DFT results

At the r²SCAN+U level, ZnV<sub>3</sub>(P<sub>2</sub>O<sub>7</sub>)<sub>2</sub> [P2<sub>1</sub>/c] shows a nearest neighbours (P–O) of 1.49 Å, a nearest neighbours (V–O) of 2.09 Å and a nearest neighbours (Zn–O) of 2.12 Å. According to DFT-r2SCAN, Sr<sub>2</sub>N<sub>2</sub>Br [C2/c] has a nearest neighbours (N–N) of 1.32 Å, a nearest neighbours (Sr–N) of 2.38 Å and a nearest neighbours (Sr–Br) of 3.20 Å. According to DFT-r2SCAN, Nb<sub>3</sub>Mn [Immm] has a nearest neighbours (Nb–Mn) of 2.76 Å and a nearest neighbours (Nb–Nb) of 2.76 Å. At the r²SCAN+rVV10 level, C<sub>12</sub>H<sub>10</sub>ClFN<sub>2</sub>O<sub>2</sub> [P-1] shows a nearest neighbours (C–C) of 1.38 Å and a nearest neighbours (C–Cl) of 1.74 Å. At the DFT-r2SCAN level, CoRhIr4 [Pmmn] shows a nearest neighbours (Co–Ir) of 2.66 Å, a nearest neighbours (Ir–Ir) of 2.66 Å and a nearest neighbours (Rh–Ir) of 2.68 Å. According to DFT-r2SCAN, CaLaNiPd [Amm2] has a nearest neighbours (Ni–Pd) of 2.66 Å, a nearest neighbours (La–Ni) of 2.98 Å and a nearest neighbours (Ca–Pd) of 3.00 Å. According to DFT-r2SCAN, Y<sub>4</sub>Pd<sub>3</sub>Au [Pmm2] has a nearest neighbours (Y–Pd) of 2.89 Å and a nearest neighbours (Pd–Au) of 2.92 Å. According to DFT-r2SCAN, Zr<sub>2</sub>Mn<sub>2</sub>C<sub>3</sub> [C2/m] has a nearest neighbours (Mn–C) of 1.96 Å and a nearest neighbours (Zr–C) of 2.27 Å. At the DFT-r2SCAN level, SrPd<sub>3</sub>Sb [Imma] shows a nearest neighbours (Pd–Sb) of 2.61 Å and a nearest neighbours (Sr–Pd) of 3.23 Å. At the r²SCAN+U level, AcNiOsO6 [P312] shows a nearest neighbours (Os–O) of 1.88 Å, a nearest neighbours (Ni–O) of 2.02 Å and a nearest neighbours (Ac–O) of 2.53 Å. At the DFT-r2SCAN level, Hf<sub>4</sub>Co<sub>3</sub>Rh [R-3m] shows a nearest neighbours (Hf–Co) of 2.72 Å and a nearest neighbours (Hf–Rh) of 2.78 Å. According to DFT-r2SCAN, Ta<sub>4</sub>Mo<sub>3</sub> [R-3m] has a nearest neighbours (Mo–Mo) of 2.72 Å and a nearest neighbours (Ta–Mo) of 2.72 Å. At the DFT-r2SCAN level, Sr2Rh2Cd [Immm] shows a nearest neighbours (Rh–Rh) of 2.62 Å, a nearest neighbours (Rh–Cd) of 2.77 Å and a nearest neighbours (Sr–Rh) of 3.17 Å. At the DFT-r2SCAN level, RaMg<sub>2</sub>RuH<sub>8</sub> [P4<sub>2</sub>/mmc] shows a nearest neighbours (Ru–H) of 1.68 Å, a nearest neighbours (Mg–H) of 1.96 Å and a nearest neighbours (Ra–H) of 2.72 Å. At the r²SCAN+rVV10 level, AlTa4Te6Se2 [Imm2] shows a nearest neighbours (Ta–Se) of 2.51 Å, a nearest neighbours (Al–Te) of 2.60 Å and a nearest neighbours (Ta–Te) of 2.72 Å. At the DFT-r2SCAN level, CsPdP4O12 [P21] shows a nearest neighbours (P–O) of 1.46 Å, a nearest neighbours (Pd–O) of 2.00 Å and a nearest neighbours (Cs–O) of 2.96 Å.